Calculated properties

Formula, Space group, System, Method, Magnetization M [μ_B/atom]
hexagonal CoB, "P6_3/mmc, #194", with the lattice vectors of PtB, PBEsol+SOC, 0.00
tetragonal Al4Co4SiGe3, "I4mm, #107", -, DFT (r2SCAN), 0.18
Ti2CoSi, F-43m, on the lattice of Ti2CoGa, DFT-PBEsol, 0.75
Ni2Al, Fd-3m, on the lattice of Ni2In, DFT (r2SCAN), 0.18